Relaxed structures from a DFT study of these cases:
- an N dangling bond (backed by three Ga) with Se in place of the N near the interface of Si3N4 on the polar faces of GaN
- an N dangling bond (backed by three Ga) near the interface of Si3N4 on the polar faces of GaN

They can include metastable forms and reference structures, such as a clean host or a free molecule. Learned potentials proposed many of the starting structures, and made any amorphous part.

A periodic cell (Ga75H20N145SeSi50, charge +1, net moment 1 μB), relaxed in r2SCAN:
291
Lattice="11.4786 0 0 -0.4415 11.4701 0 -0.2932 -0.2245 23.9293" pbc="T T T"
H 7.194 10.263 0.023
Se 2.154 8.775 0.15
N 10.149 1.208 0.459
N 9.148 4.338 0.719
N -0.073 6.488 0.736
N 6.983 1.938 0.793
N 3.852 2.662 0.842
N 6.124 4.943 0.784
N 10.456 9.595 0.829
N 4.326 11.084 0.758
N 1.657 0.449 0.852
N 0.749 3.534 0.865
N 3.061 5.668 0.903
N 5.309 8.015 0.914
N 8.305 7.305 0.958
N 7.387 10.368 1.009
Ga 8.716 2.456 1.274
Ga 9.185 10.957 1.333
Ga 0.374 1.674 1.389
Ga 5.687 3.133 1.43
Ga 4.739 6.215 1.442
Ga 1.734 6.838 1.438
Ga 10.107 7.801 1.445
Ga 0.727 10.229 1.394
Ga 6.524 0.257 1.456
Ga 3.364 0.858 1.452
Ga 2.582 3.99 1.508
Ga 10.892 4.764 1.511
Ga 7.831 5.517 1.496
Ga 4.023 9.329 1.493
Ga 7.021 8.575 1.58
N 8.773 2.472 3.289
N 9.195 10.914 3.311
N 6.516 0.169 3.406
N 3.459 0.913 3.403
N 0.333 1.711 3.361
N 5.639 3.228 3.384
N 2.551 3.954 3.442
N 10.941 4.775 3.412
N 7.859 5.517 3.41
N 4.799 6.283 3.404
N 1.674 7.04 3.382
N 10.082 7.818 3.378
N 3.9 9.334 3.398
N 0.788 10.095 3.355
N 6.991 8.584 3.48
Ga 1.667 0.425 3.994
Ga 10.069 1.209 4.013
Ga 6.994 1.964 3.98
Ga 3.891 2.693 4.048
Ga 0.787 3.466 4.044
Ga 9.18 4.226 4.028
Ga 6.085 4.996 4.042
Ga 3.017 5.76 4.012
Ga 2.104 8.833 4
Ga 10.505 9.626 4
Ga 7.435 10.402 4.022
Ga -0.078 6.559 4.053
Ga 8.325 7.302 4.056
Ga 5.217 8.049 4.067
Ga 4.328 11.132 4.062
N 6.989 1.965 5.944
N 1.672 0.436 5.962
N 10.074 1.204 5.971
N 3.889 2.718 5.992
N 0.794 3.485 5.986
N 9.191 4.252 5.967
N 6.096 5.01 5.977
N 3.006 5.779 5.965
N -0.085 6.559 5.988
N 8.32 7.322 5.985
N 5.208 8.075 5.995
N 2.113 8.855 5.953
N 10.511 9.632 5.95
N 7.435 10.395 5.969
N 4.326 11.137 6
Ga 6.541 0.188 6.608
Ga 3.429 0.943 6.626
Ga 0.362 1.706 6.637
Ga 8.743 2.469 6.606
Ga 5.657 3.222 6.606
Ga 2.563 3.999 6.617
Ga 10.961 4.765 6.611
Ga 7.862 5.532 6.586
Ga 4.768 6.28 6.61
Ga 1.698 7.068 6.595
Ga 10.084 7.861 6.612
Ga 6.983 8.609 6.588
Ga 3.875 9.35 6.609
Ga 0.796 10.131 6.619
Ga 9.196 10.894 6.621
N 7.86 5.557 8.517
N 1.702 7.08 8.533
N 6.977 8.62 8.526
N 3.877 9.348 8.547
N 6.53 0.186 8.567
N 3.43 0.957 8.576
N 0.373 1.716 8.604
N 8.741 2.486 8.552
N 5.652 3.228 8.554
N 2.564 4.008 8.569
N 10.975 4.779 8.557
N 4.773 6.28 8.552
N 10.09 7.897 8.556
N 0.803 10.141 8.588
N 9.195 10.902 8.575
Ga 9.186 4.292 9.133
Ga -0.07 6.595 9.132
Ga 8.314 7.348 9.123
Ga 5.218 8.075 9.14
Ga 10.07 1.219 9.198
Ga 6.976 1.97 9.195
Ga 3.884 2.739 9.217
Ga 0.818 3.503 9.243
Ga 6.109 5.009 9.165
Ga 2.998 5.793 9.195
Ga 2.119 8.852 9.211
Ga 7.426 10.389 9.19
Ga 4.301 11.133 9.171
Ga 1.693 0.436 9.28
Ga 10.53 9.675 9.274
N 8.322 7.381 11.037
N 10.048 1.247 11.134
N 9.179 4.343 11.053
N 6.122 4.988 11.116
N 2.991 5.805 11.138
N -0.077 6.64 11.05
N 5.232 8.047 11.076
N 4.261 11.097 11.106
N 6.978 1.963 11.163
N 3.886 2.755 11.17
N 0.813 3.528 11.239
N 2.133 8.837 11.163
N 7.415 10.394 11.158
N 1.707 0.439 11.261
N 10.539 9.749 11.299
Ga 10.945 4.869 11.634
Ga 6.461 0.156 11.703
Ga 8.76 2.567 11.694
Ga 7.854 5.626 11.71
Ga 4.779 6.257 11.703
Ga 10.071 7.907 11.708
Ga 6.981 8.591 11.704
Ga 3.919 9.288 11.728
Ga 0.334 1.714 11.847
Ga 5.654 3.223 11.774
Ga 1.662 7.057 11.79
Ga 3.48 0.967 11.858
Ga 2.593 4.053 11.9
Ga 9.115 11.004 11.855
Ga 0.909 10.114 11.971
H 3.792 1.141 13.445
H 0.178 1.518 13.383
N 6.086 -0.008 13.535
N 8.935 2.963 13.545
N 10.774 5.218 13.56
N 8.061 5.786 13.628
N 4.989 6.117 13.606
N 9.971 7.845 13.606
N 6.964 8.292 13.605
N 1.384 7.164 13.71
N 4.049 8.703 13.727
N 2.951 4.267 13.771
N 9.019 0.008 13.909
N 5.573 3.155 13.873
N 1.546 9.867 13.905
H -0.031 4.56 13.984
H 6.547 3.4 14.087
Si 9.135 4.587 14.067
Si 8.387 7.424 14.139
H 4.263 9.647 14.09
Si -0.24 6.858 14.211
Si 5.476 7.62 14.193
H 0.393 2.679 14.409
Si 4.545 4.66 14.352
Si 2.357 8.391 14.422
Si 5.579 1.337 14.548
H 9.316 10.984 14.464
Si 6.957 11.178 14.583
Si 8.817 1.72 14.693
N 0.518 3.41 15.117
Si 2.156 3.883 15.212
Si 0.867 10.678 15.174
N 7.239 1.372 15.258
N 1.501 0.88 15.46
N 10.653 10.684 15.646
N 9.184 4.346 15.739
N 3.376 2.771 15.843
N 4.658 0.493 15.899
N 10.061 1.847 15.909
N -0.414 6.779 15.948
N 5.675 7.641 15.931
N 8.466 7.844 15.858
N 6.615 10.177 15.899
N 4.701 4.881 16.106
N 2.777 8.147 16.119
Si 10.583 3.462 16.154
Si -0.116 0.842 16.265
Si 3.003 1.212 16.268
H 9.029 5.145 16.337
N 1.942 5.251 16.303
Si 7.043 8.593 16.433
Si 4.327 7.997 16.842
N 1.294 10.154 16.807
Si 9.828 7.592 16.874
Si 5.334 10.922 16.878
H 6.441 2.114 17.03
Si 4.543 3.368 16.984
Si 0.473 5.71 17.024
Si 3.392 5.379 17.16
Si -0.354 10.23 17.26
Si 2.563 9.371 17.464
N 4.297 9.641 17.458
N 11.086 4.201 17.586
N 5.719 2.394 17.702
N 2.554 1.41 17.913
H 6.92 6.057 17.868
N 10.376 8.911 17.923
N -0.141 0.335 17.982
N 6.92 0.148 18.145
N 9.508 6.463 18.113
N 3.748 6.787 18.14
N 7.131 8.785 18.139
N 3.494 4.039 18.201
H 1.994 0.678 18.323
N 0.727 6.714 18.408
H 8.847 2.179 18.63
Si 8.045 6.004 18.823
Si 7.428 10.379 18.862
Si 2.68 2.766 18.957
Si 5.96 1.295 19.118
Si 10.153 3.909 19.079
Si 2.18 7.202 19.119
N 2.201 8.932 19.139
N 9.716 2.228 19.158
Si 10.743 6.56 19.342
Si 10.409 0.688 19.432
N 8.441 4.44 19.38
N 9.038 10.656 19.5
Si 10.195 9.289 19.64
Si 6.589 8.134 19.703
N 5.04 -0.042 19.906
N 1.356 3.101 20.032
Si 4.37 6.244 19.971
N 3.874 2.292 20.077
N -0.441 5.047 20.062
N 5.479 4.894 20.173
N 7.617 6.903 20.245
N 4.982 7.889 20.232
N 6.456 2.471 20.349
N 2.596 5.977 20.296
N 6.692 9.766 20.301
N 10.085 7.746 20.375
N 2.175 0.331 20.479
Si 7.189 4.014 20.454
N 0.056 9.899 20.53
Si 1.779 10.043 20.489
Si 1.173 4.762 20.701
Si 3.812 0.723 20.763
Si 4.947 3.339 20.756
Si 4.856 9.783 20.76
H -0.279 10.724 21.048
N 11.036 0.931 21.146
Si 1.172 1.615 21.066
Si 8.79 7.365 21.491
N 3.216 9.899 21.549
Si 7.322 10.097 21.911
N 8.399 0.286 22.134
N 0.419 7.524 22.074
H 0.009 8.45 22.078
N 7.359 4.253 22.194
N 8.294 8.763 22.295
N 4.097 0.924 22.448
N 4.531 3.617 22.403
N 0.747 4.888 22.402
N 9.488 5.974 22.432
N 5.575 10.144 22.38
H 7.595 0.82 22.486
Si 9.836 1.245 22.515
N 10.137 3.023 22.535
N 1.699 2.317 22.557
H 5.514 6.085 22.582
Si 8.948 4.341 22.882
Si -0.301 6.206 22.887
Si 4.084 10.813 22.93
Si 5.795 4.684 22.973
Si 3.445 2.382 23.051
Si 0.396 3.362 23.071
H 10.079 9.324 23.738
H 5.038 7.842 23.824
H 7.984 7.204 23.874

A periodic cell (Ga75H20N145SeSi50, charge +2), relaxed in r2SCAN:
291
Lattice="11.4786 0 0 -0.4415 11.4701 0 -0.2932 -0.2245 23.9293" pbc="T T T"
H 7.145 10.246 0.007
N 10.127 1.203 0.45
N 9.139 4.324 0.716
N 4.241 11.027 0.722
N 1.625 0.426 0.821
N 6.953 1.922 0.777
N 3.835 2.65 0.837
N 6.114 4.93 0.786
N -0.086 6.44 0.811
N 10.405 9.574 0.826
N 0.742 3.522 0.858
N 3.041 5.664 0.895
N 8.288 7.278 0.947
N 5.274 7.99 0.882
N 7.346 10.349 0.994
Ga 8.694 2.44 1.264
Ga 9.152 10.948 1.322
Ga 3.317 0.853 1.442
Ga 0.351 1.662 1.377
Ga 5.666 3.121 1.431
Ga 4.724 6.179 1.444
Ga 0.663 10.217 1.368
Ga 6.511 0.253 1.452
Ga 2.565 3.977 1.508
Ga 10.874 4.718 1.54
Ga 7.822 5.491 1.503
Ga 1.715 6.806 1.478
Ga 10.087 7.78 1.464
Ga 7.027 8.548 1.568
Ga 4.189 9.361 1.563
N 0.315 1.695 3.348
N 8.75 2.456 3.278
N 0.77 10.076 3.326
N 9.168 10.901 3.299
N 6.486 0.149 3.393
N 3.434 0.899 3.388
N 5.62 3.212 3.38
N 2.534 3.943 3.438
N 10.923 4.75 3.431
N 7.843 5.5 3.412
N 4.782 6.264 3.398
N 1.662 7.031 3.392
N 10.06 7.801 3.387
N 3.876 9.313 3.394
N 6.966 8.565 3.463
Ga 1.643 0.409 3.991
Ga 10.049 1.195 4.008
Ga 6.976 1.95 3.982
Ga 3.872 2.681 4.048
Ga 9.16 4.205 4.039
Ga 6.072 4.976 4.047
Ga 3.005 5.741 4.027
Ga 2.069 8.821 4.011
Ga 10.481 9.614 3.997
Ga 7.415 10.385 4.021
Ga 0.773 3.445 4.054
Ga -0.102 6.539 4.062
Ga 8.306 7.284 4.064
Ga 5.209 8.014 4.085
Ga 4.302 11.138 4.074
N 6.974 1.95 5.939
N 2.099 8.845 5.949
N 10.497 9.621 5.942
N 1.656 0.421 5.952
N 10.059 1.192 5.963
N 3.873 2.703 5.987
N 0.782 3.47 5.989
N 9.174 4.237 5.971
N 6.081 4.997 5.976
N 2.993 5.766 5.968
N -0.098 6.546 5.989
N 8.303 7.31 5.985
N 5.192 8.062 5.997
N 7.418 10.381 5.96
N 4.309 11.124 5.997
Ga 6.527 0.176 6.613
Ga 3.41 0.931 6.631
Ga 0.346 1.691 6.64
Ga 8.728 2.454 6.61
Ga 5.643 3.208 6.61
Ga 2.549 3.983 6.625
Ga 10.947 4.749 6.616
Ga 7.846 5.519 6.593
Ga 4.755 6.264 6.621
Ga 1.683 7.055 6.601
Ga 10.069 7.85 6.614
Ga 6.97 8.598 6.596
Ga 3.859 9.338 6.617
Ga 0.778 10.121 6.625
Ga 9.181 10.883 6.619
N 7.848 5.547 8.518
N 1.693 7.071 8.533
N 6.966 8.611 8.527
N 3.866 9.338 8.546
N 6.518 0.176 8.564
N 3.418 0.946 8.575
N 0.361 1.704 8.601
N 8.729 2.475 8.551
N 5.641 3.217 8.553
N 2.554 3.997 8.571
N 10.965 4.769 8.557
N 4.763 6.27 8.555
N 10.079 7.887 8.553
N 0.792 10.131 8.585
N 9.183 10.892 8.57
Ga 9.175 4.281 9.136
Ga -0.081 6.585 9.134
Ga 8.304 7.338 9.126
Ga 5.208 8.065 9.145
Ga 10.059 1.209 9.2
Ga 6.966 1.96 9.199
Ga 3.874 2.728 9.222
Ga 0.807 3.491 9.246
Ga 6.099 4.998 9.171
Ga 2.988 5.783 9.2
Ga 2.108 8.842 9.215
Ga 7.416 10.38 9.194
Ga 4.29 11.123 9.176
Ga 1.681 0.426 9.284
Ga 10.518 9.665 9.275
N -0.082 6.632 11.049
N 8.316 7.373 11.037
N 10.041 1.24 11.133
N 9.171 4.336 11.055
N 6.115 4.98 11.119
N 2.986 5.797 11.14
N 5.227 8.04 11.077
N 4.254 11.089 11.108
N 6.971 1.956 11.164
N 3.879 2.745 11.171
N 0.807 3.519 11.239
N 2.127 8.83 11.162
N 7.408 10.388 11.158
N 1.698 0.431 11.26
N 10.531 9.742 11.295
Ga 10.938 4.862 11.635
Ga 6.454 0.15 11.705
Ga 8.753 2.56 11.696
Ga 7.847 5.62 11.713
Ga 4.773 6.25 11.706
Ga 10.066 7.9 11.706
Ga 6.976 8.585 11.706
Ga 3.913 9.281 11.729
Ga 0.327 1.706 11.848
Ga 5.647 3.214 11.776
Ga 1.656 7.049 11.79
Ga 3.471 0.958 11.863
Ga 2.588 4.044 11.9
Ga 9.109 10.997 11.856
Ga 0.902 10.106 11.969
H 3.776 1.131 13.447
H 0.172 1.51 13.385
N 6.084 -0.008 13.538
N 8.935 2.96 13.547
N 10.773 5.215 13.56
N 8.059 5.784 13.63
N 4.988 6.115 13.608
N 9.972 7.844 13.604
N 6.966 8.292 13.607
N 1.386 7.16 13.711
N 4.05 8.701 13.727
N 2.954 4.26 13.769
N 9.02 0.005 13.908
N 5.574 3.15 13.875
N 1.545 9.865 13.901
H -0.031 4.557 13.982
H 6.55 3.396 14.083
Si 9.134 4.584 14.068
Si 8.389 7.423 14.138
H 4.265 9.646 14.086
Si -0.24 6.855 14.207
Si 5.478 7.618 14.193
H 0.394 2.678 14.409
Si 4.548 4.656 14.351
Si 2.358 8.39 14.417
H 9.316 10.979 14.462
Si 5.586 1.338 14.553
Si 6.959 11.175 14.581
Si 8.82 1.716 14.695
N 0.52 3.408 15.117
Si 2.159 3.879 15.21
Si 0.869 10.682 15.167
N 7.242 1.368 15.262
N 1.503 0.884 15.46
N 10.655 10.683 15.649
N 9.184 4.343 15.74
N 3.382 2.774 15.848
N 4.664 0.496 15.906
N 10.062 1.843 15.916
N -0.412 6.777 15.945
N 5.684 7.639 15.932
N 8.475 7.849 15.858
N 6.622 10.178 15.902
N 4.707 4.883 16.107
N 2.786 8.15 16.117
Si 10.583 3.46 16.151
Si -0.112 0.842 16.267
Si 3.007 1.215 16.27
H 9.029 5.143 16.336
N 1.946 5.25 16.299
Si 7.052 8.594 16.431
Si 4.336 8.001 16.839
N 1.302 10.162 16.799
Si 9.837 7.595 16.872
Si 5.345 10.926 16.877
H 6.444 2.119 17.026
Si 4.549 3.372 16.988
Si 0.474 5.704 17.014
Si 3.396 5.382 17.151
Si -0.345 10.228 17.257
Si 2.574 9.381 17.444
N 4.308 9.645 17.46
N 11.086 4.198 17.585
N 5.728 2.398 17.706
N 2.554 1.419 17.915
H 6.913 6.072 17.889
N 10.4 8.906 17.937
N -0.132 0.329 17.989
N 6.944 0.151 18.148
N 9.508 6.47 18.113
N 3.75 6.79 18.14
N 7.148 8.787 18.139
N 3.498 4.051 18.206
H 1.976 0.695 18.314
N 0.729 6.705 18.399
H 8.871 2.166 18.601
Si 8.051 6.011 18.829
Si 7.453 10.377 18.859
Si 2.675 2.779 18.952
Si 5.988 1.301 19.113
Si 10.155 3.904 19.076
Si 2.183 7.211 19.087
N 2.2 8.942 19.118
N 9.718 2.221 19.165
Si 10.743 6.553 19.33
Si 10.419 0.682 19.437
N 8.444 4.443 19.378
N 9.065 10.64 19.517
Si 6.609 8.139 19.703
Si 10.232 9.277 19.657
N 5.049 -0.026 19.903
N 1.347 3.112 20.03
Si 4.368 6.264 19.968
N 3.859 2.32 20.089
N -0.447 5.045 20.063
N 5.477 4.914 20.182
N 4.996 7.901 20.225
N 2.575 6.021 20.312
N 7.646 6.92 20.255
N 6.702 9.775 20.297
N 6.454 2.485 20.352
N 10.157 7.732 20.409
N 2.183 0.342 20.468
Si 7.197 4.022 20.455
Si 1.808 10.064 20.459
N 0.099 9.852 20.6
Si 3.82 0.751 20.747
Si 1.163 4.771 20.696
Si 4.873 9.786 20.74
Si 4.948 3.357 20.752
Si 1.174 1.623 21.062
H -0.241 10.663 21.136
N 11.046 0.925 21.151
Si 8.825 7.389 21.491
N 3.223 9.883 21.527
H 0.216 8.429 21.923
Si 7.333 10.111 21.902
N 8.395 0.304 22.115
N 7.376 4.275 22.193
N 8.315 8.787 22.289
H 7.586 0.845 22.441
N 4.088 0.917 22.443
N 4.542 3.617 22.408
N 0.747 4.937 22.408
N 5.576 10.144 22.374
Si 9.838 1.252 22.503
N 1.702 2.342 22.548
N 10.149 3.036 22.527
N 9.524 6.009 22.458
H 5.519 6.09 22.595
N 0.385 7.786 22.699
Si 8.965 4.355 22.881
Si 4.067 10.796 22.888
Si 3.445 2.384 23.042
Si 5.803 4.686 22.972
Si -0.293 6.232 22.98
Si 0.398 3.387 23.063
H 10.029 9.275 23.735
H 5.005 7.835 23.792
H 7.984 7.166 23.862
Se 1.674 8.478 23.855

A periodic cell (Ga75H20N145SeSi50), relaxed in r2SCAN:
291
Lattice="11.4786 0 0 -0.4415 11.4701 0 -0.2932 -0.2245 23.9293" pbc="T T T"
H 7.21 10.258 0.034
Se 2.171 8.797 0.154
N 10.145 1.202 0.464
N 9.15 4.345 0.717
N -0.063 6.5 0.689
N 6.986 1.944 0.805
N 3.847 2.663 0.846
N 6.121 4.946 0.784
N 10.474 9.6 0.832
N 4.334 11.094 0.773
N 1.658 0.452 0.884
N 0.742 3.524 0.872
N 3.064 5.669 0.916
N 5.305 8.028 0.932
N 8.306 7.311 0.962
N 7.391 10.372 1.021
Ga 8.723 2.464 1.267
Ga 9.194 10.951 1.33
Ga 0.368 1.672 1.397
Ga 5.683 3.138 1.427
Ga 4.74 6.225 1.44
Ga 1.729 6.855 1.398
Ga 10.125 7.794 1.414
Ga 0.752 10.219 1.407
Ga 6.526 0.26 1.456
Ga 3.369 0.859 1.461
Ga 2.574 3.992 1.502
Ga 10.902 4.793 1.484
Ga 7.833 5.522 1.487
Ga 3.993 9.336 1.513
Ga 7.021 8.577 1.584
N 8.776 2.475 3.292
N 9.198 10.914 3.315
N 6.52 0.173 3.413
N 3.463 0.916 3.416
N 0.331 1.713 3.373
N 5.638 3.232 3.386
N 2.551 3.955 3.443
N 10.943 4.783 3.399
N 7.859 5.519 3.408
N 4.802 6.288 3.409
N 1.677 7.046 3.369
N 10.086 7.819 3.365
N 3.91 9.341 3.428
N 0.791 10.098 3.374
N 6.995 8.586 3.488
Ga 1.668 0.427 3.996
Ga 10.068 1.209 4.014
Ga 6.997 1.969 3.976
Ga 3.89 2.698 4.048
Ga 0.783 3.473 4.036
Ga 9.185 4.232 4.017
Ga 6.087 5 4.039
Ga 3.014 5.766 3.997
Ga -0.072 6.565 4.039
Ga 8.334 7.304 4.046
Ga 2.11 8.832 4
Ga 10.507 9.623 3.996
Ga 7.439 10.404 4.022
Ga 5.222 8.053 4.072
Ga 4.334 11.136 4.07
N 6.989 1.967 5.947
N 1.672 0.438 5.969
N 10.072 1.204 5.976
N 3.888 2.721 5.996
N 0.792 3.488 5.985
N 9.192 4.253 5.964
N 6.097 5.011 5.979
N 3.006 5.781 5.96
N -0.084 6.561 5.984
N 8.323 7.323 5.983
N 5.211 8.074 6.004
N 2.114 8.855 5.96
N 10.509 9.631 5.953
N 7.435 10.396 5.973
N 4.328 11.141 6.012
Ga 6.543 0.19 6.61
Ga 3.429 0.945 6.629
Ga 0.362 1.708 6.635
Ga 8.743 2.471 6.603
Ga 5.657 3.224 6.605
Ga 2.562 4.002 6.612
Ga 10.961 4.768 6.606
Ga 7.863 5.533 6.582
Ga 4.766 6.28 6.608
Ga 1.698 7.068 6.592
Ga 10.085 7.86 6.609
Ga 6.985 8.608 6.587
Ga 3.875 9.351 6.61
Ga 0.795 10.131 6.617
Ga 9.196 10.893 6.622
N 7.858 5.556 8.517
N 1.7 7.078 8.535
N 6.977 8.619 8.529
N 6.53 0.186 8.572
N 3.428 0.957 8.581
N 0.37 1.716 8.605
N 8.738 2.486 8.553
N 5.65 3.227 8.556
N 2.561 4.008 8.57
N 10.973 4.779 8.556
N 4.771 6.278 8.554
N 10.088 7.895 8.557
N 3.875 9.347 8.551
N 0.8 10.139 8.59
N 9.193 10.9 8.579
Ga 9.184 4.292 9.132
Ga -0.072 6.593 9.134
Ga 8.313 7.347 9.124
Ga 5.216 8.073 9.141
Ga 10.067 1.218 9.198
Ga 6.974 1.97 9.197
Ga 3.881 2.739 9.22
Ga 0.815 3.503 9.243
Ga 6.107 5.008 9.166
Ga 2.996 5.792 9.197
Ga 2.117 8.85 9.212
Ga 7.425 10.387 9.194
Ga 4.299 11.132 9.174
Ga 1.69 0.435 9.28
Ga 10.528 9.672 9.277
N 8.319 7.378 11.039
N 10.043 1.243 11.135
N 9.176 4.341 11.054
N 6.119 4.985 11.118
N 2.987 5.803 11.142
N -0.081 6.637 11.052
N 5.229 8.044 11.078
N 4.258 11.094 11.11
N 6.973 1.961 11.166
N 3.881 2.753 11.174
N 0.81 3.525 11.241
N 2.13 8.834 11.165
N 7.41 10.391 11.163
N 1.7 0.434 11.258
N 10.535 9.745 11.304
Ga 10.941 4.867 11.64
Ga 6.456 0.155 11.709
Ga 8.756 2.565 11.695
Ga 7.851 5.623 11.713
Ga 4.776 6.254 11.707
Ga 10.067 7.903 11.717
Ga 6.977 8.586 11.709
Ga 3.915 9.284 11.733
Ga 0.331 1.71 11.847
Ga 5.648 3.22 11.78
Ga 1.656 7.054 11.795
Ga 3.472 0.963 11.863
Ga 2.588 4.051 11.908
Ga 9.11 11.001 11.862
Ga 0.907 10.11 11.976
H 3.755 1.127 13.443
H 0.175 1.512 13.382
N 6.084 -0.003 13.541
N 8.929 2.959 13.545
N 10.769 5.213 13.564
N 8.055 5.779 13.63
N 4.984 6.112 13.609
N 9.965 7.837 13.613
N 6.958 8.284 13.608
N 1.376 7.159 13.714
N 4.043 8.698 13.728
N 2.942 4.27 13.778
N 9.016 0.002 13.912
N 5.566 3.15 13.88
N 1.544 9.861 13.905
H -0.038 4.553 13.991
H 6.54 3.4 14.091
Si 9.131 4.582 14.072
Si 8.38 7.418 14.149
H 4.255 9.64 14.097
Si -0.246 6.852 14.226
Si 5.469 7.616 14.2
H 0.395 2.673 14.414
Si 4.535 4.659 14.363
Si 2.35 8.384 14.43
H 9.316 10.981 14.469
Si 5.588 1.337 14.566
Si 6.955 11.172 14.592
Si 8.818 1.716 14.695
N 0.514 3.408 15.116
Si 2.148 3.887 15.225
Si 0.866 10.674 15.176
N 7.243 1.368 15.266
N 1.502 0.875 15.458
N 10.651 10.684 15.635
N 9.178 4.338 15.742
N 3.37 2.768 15.842
N 4.655 0.49 15.899
N 10.064 1.843 15.902
N 5.664 7.636 15.933
N 8.454 7.829 15.866
N 6.606 10.168 15.903
N -0.421 6.772 15.958
N 4.686 4.88 16.113
N 2.767 8.134 16.12
Si 10.581 3.459 16.158
Si -0.117 0.838 16.265
Si 3 1.21 16.271
H 9.021 5.131 16.348
N 1.927 5.248 16.321
Si 7.034 8.582 16.443
N 1.287 10.143 16.807
Si 9.816 7.574 16.892
Si 4.314 7.982 16.852
Si 5.321 10.911 16.886
H 6.439 2.114 17.046
Si 4.533 3.365 16.99
Si 0.457 5.709 17.055
Si 3.377 5.376 17.178
Si -0.364 10.225 17.253
Si 2.547 9.351 17.476
N 4.281 9.632 17.455
N 11.081 4.192 17.589
N 5.708 2.391 17.708
N 2.549 1.402 17.912
H 6.926 6.049 17.855
N 10.354 8.913 17.903
N -0.148 0.331 17.974
N 6.892 0.14 18.148
N 9.512 6.441 18.126
N 3.742 6.782 18.147
N 7.112 8.776 18.146
N 3.484 4.025 18.203
H 1.997 0.665 18.326
N 0.709 6.713 18.438
H 8.812 2.175 18.659
Si 8.039 5.998 18.828
Si 7.402 10.373 18.869
Si 2.672 2.754 18.967
Si 5.931 1.289 19.13
N 9.705 2.224 19.144
Si 10.133 3.909 19.078
N 2.194 8.923 19.149
Si 2.153 7.191 19.176
Si 10.394 0.686 19.424
N 8.421 4.427 19.375
Si 10.734 6.577 19.415
N 9.01 10.671 19.482
Si 10.146 9.291 19.616
Si 6.569 8.116 19.714
N 5.025 -0.061 19.91
N 1.354 3.089 20.039
Si 4.362 6.224 19.972
N 3.877 2.264 20.071
N 11.017 5.024 20.067
N 5.469 4.87 20.174
N 4.959 7.881 20.239
N 2.617 5.928 20.286
N 7.556 6.857 20.258
N 9.94 7.785 20.317
N 6.676 9.751 20.308
N 6.451 2.458 20.358
N 2.156 0.315 20.48
Si 7.172 4.014 20.456
N 0.026 9.89 20.493
Si 1.749 10.025 20.496
Si 1.157 4.762 20.717
Si 3.794 0.694 20.773
Si 4.939 3.318 20.764
Si 4.834 9.764 20.768
H -0.314 10.687 21.046
N 11.017 0.923 21.141
Si 1.157 1.602 21.065
Si 8.753 7.355 21.495
N 3.197 9.903 21.552
H 0.097 8.242 21.757
N 0.557 7.355 21.885
Si 7.294 10.076 21.923
N 8.383 0.267 22.143
N 7.349 4.249 22.197
N 8.231 8.732 22.326
N 4.52 3.603 22.408
N 0.753 4.823 22.406
N 9.489 5.975 22.418
N 5.552 10.132 22.387
H 7.579 0.81 22.481
N 4.086 0.913 22.454
Si 9.819 1.237 22.511
N 10.116 3.006 22.542
N 1.684 2.274 22.569
H 5.49 6.076 22.579
Si -0.238 6.228 22.782
Si 8.949 4.356 22.874
Si 4.068 10.804 22.942
Si 5.786 4.679 22.97
Si 3.429 2.369 23.055
Si 0.382 3.329 23.074
H 10.138 9.333 23.738
H 5.028 7.864 23.842
H 7.978 7.22 23.878
